r2SCAN gives the Si (3 1 1) surface [Fd-3m] (18.0 Å slab, with a stepped cut in a cell of 7.69 × 13.33 Å at 73°) (remark: may be a surface state) an E_vac − E_HOMO of 4.96 eV.